Calculated properties

According to DFT-r2SCAN, NiAs-type CuSn has a density of states within about 0.2 eV of the Fermi level of 0.299 states/eV per atom and a mean Fermi velocity of 11.73 10⁵ m/s.
According to DFT-r2SCAN, Zr4NbN5 (R-3m) has a density of states within about 0.2 eV of the Fermi level of 0.326 states/eV per atom.
According to vdW-DF-cx, PbSi3C3Sn (R3m, No. 160) has a density of states within about 0.2 eV of the Fermi level of 0.229 states/eV per atom.
At the DFT-PBEsol level, WZrRuN3 (tungsten zirconium ruthenium nitride) (P-6, No. 174) shows a density of states within about 0.2 eV of the Fermi level of 0.701 states/eV per atom.
According to DFT (LDA), MnSe (Fm-3m) (remark: doubtful) has a density of states within about 0.2 eV of the Fermi level of 0.732 states/eV per atom.
According to DFT-PBE, Ba2RuNbO6 (barium ruthenium niobium oxide) (P4/mmm, No. 123) (+2% isotropic strain within the (001) plane) has a density of states within about 0.2 eV of the Fermi level of 0.273 states/eV per atom, a spin polarisation near the Fermi level of -46.32 %, a largest spin moment on one atom of 1.010 μB, an energy relative to the unstrained cell of 10.66 meV/atom and a mean in-plane stress, positive in tension of 6.267 GPa.
At the PBE+SOC level, W2NbCN2 (P-6m2, No. 187) shows a density of states within about 0.2 eV of the Fermi level of 0.281 states/eV per atom.
According to DFT-PBE, the W-Mo compound W7Mo (P-4m2, No. 115) (remark: doubtful) has a density of states within about 0.2 eV of the Fermi level of 0.392 states/eV per atom.